PET-OMAD-S+D3(BJ) (machine-learned potential) gives BaMgSnSe4 (P4/nbm) (remark: without LO-TO splitting) a highest optical phonon frequency at Γ of 329 cm^-1.